Calculated properties

r²SCAN gives LaPdSb (F-43m) an atomic volume of 27 Å^3/atom.
r²SCAN gives Nb5Pd (Cmmm) a lattice parameter a of 4.660 Å, a cell length b of 13.51 Å, a cell parameter along the c axis of 3.320 Å, a crystallographic density D_x of 9.072 g/cc and an average nearest-neighbor distance of 2.788 Å.
HISS gives full-Heusler MnCo2Ge (at 10 GPa) (remark: without LO-TO splitting) a highest Γ-point phonon frequency of 314 1/cm.
WC predicts that Zn2LaS3 (P-3m1) has an electronic DOS in a window of about ±0.2 eV centered on the Fermi energy of 0.341 states/eV per atom.
GGA-PBEsol predicts that BaSrCaFeO5 (Imm2) (remark: doubtful: the k-mesh, or the interpolation on it, may be too coarse) has a maximum local spin moment of 2.248 Bohr magnetons.
rev-vdW-DF2 predicts that Be2Ge2BiSb3 (C2) (lattice fixed to that of Be2Si2BiSb3) has an electronic DOS in a window of about ±0.2 eV centered on the Fermi energy of 0.035 states/eV per atom.
EAM (force field) gives TiAu4 (I4/m) a lowest optical phonon frequency at Γ (imaginary shown as negative) of 71.22 1/cm.
GGA-PBEsol predicts that Nb4CN (C2/m) has an E_f of -0.8 eV per atom.
GGA-PBEsol predicts that MgCuZn2Se4 (I-42m) has an atomic volume of 23 Å^3/atom.
r²SCAN gives Rb3K3TeS2Se3 (R3) (under uniaxial strain of -0.75% in the [1-100] direction) a calculated lowest direct band-gap energy E_dir of 1.404 eV.
HSE predicts that TiAl3 (P-1) has an electronic DOS in a window of about ±0.4 eV centered on the Fermi energy of 0.344 states/eV per atom.
HISS predicts that ZrPtAg (I4mm) (on the lattice of TiPtAg) has a lowest optical phonon frequency at Γ (imaginary shown as negative) of 162.6 1/cm.